Simulation summary

## In2Ga3AlAs6 (P1), neutral As-on-In antisite (site 2 of 2), 24-atom cell, from the pure elements
PBE+D3 results
remark: doubtful: it includes the strain energy of another functional's geometry
ΔEf: 1.4 eV

## Rh2O3(II)-type aluminium oxide, (100) face, thickness t = 7.1 Å
r2SCAN results
remark: doubtful: it includes the strain energy of another functional's geometry
surface energy: 1.5 J/m²
measured: Al2O3 (phase not stated): mean surface energy 0.905 J/m² (polycrystal)

## tetragonal scheelite KO4I, neutral interstitial Cu (Cu_i), 24-atom simulation cell
RPBE results
theoretical widest gap in the density of states around EF: 1.010 eV
theoretical E_gap (HOMO-LUMO): 0.359 eV

## antifluorite lithium sulphide, (111) face, thickness t = 6.6 Å
TPSS results
remark: doubtful: it includes the strain energy of another functional's geometry
surface energy: 0.3 J/m²

## trigonal GaInPSb (P3m1)
PET-OMAD-S (machine-learned potential) results
atomic volume: 27 Å³ per atom

## monoclinic calcium metavanadate (CaV2O6) (C2/m), (010) face, thickness t = 7.3 Å
PBE results
mean distance to the closest neighbouring atom: 1.764 angstrom
height difference between the highest and lowest nuclei in the film: 6.060 angstrom
minimum atomic pair distance r_min: 1.645 angstrom

## tetragonal Al2InScN4 (I-4), Zr-on-Sc substitution (Zr_Sc), 1 of 4 replaced
PBEsol results
theoretical widest gap in the density of states around EF: 2.425 eV
theoretical E_gap (HOMO-LUMO): 0.000 eV

## orthorhombic MoW2Nb (Cmm2), (010) face, thickness t = 4.5 Å
r2SCAN results
remark: doubtful: it includes the strain energy of another functional's geometry
surface energy: 3.0 J/m²

## monoclinic CoZr2P (P21/m), (010) face, thickness t = 3.6 Å
LDA results
remark: doubtful: it includes the strain energy of another functional's geometry
surface energy: 2.3 J/m²

## orthorhombic disodium sulfide (Na2S) (Pnma), (001) face, thickness t = 8.3 Å
RPBE results
E_vac − E_VBM: 3.7 eV

## orthorhombic TiHfSi4 (Amm2)
PET-OMAD-S (machine-learned potential) results
formation energy from the elements: -0.7 eV atom⁻¹

## trigonal AlGa3N3As (P3m1)
PBE results
electronic density of states near the Fermi level (within about 0.4 eV): 0.136 states/eV per atom

## monoclinic ZnPS3 (C2/m)
r²SCAN+D3(BJ) results
directionally averaged hole effective mass (harmonic mean): 0.640 m₀

## rhombohedral NbTaLi2O6 (R-3), (11-20) face, thickness t = 10.3 Å
PBE results
electron affinity χ: 3.8 eV

## In5GaN6 (P3m1), neutral H interstitial, 36-atom cell
PBE results
maximum change in position of a host atom: 0.573 angstrom

## orthorhombic HfGeTe4 (Cmc21), (110) face, thickness t = 7.7 Å
PBE results
E_vac − E_VBM: 4.8 eV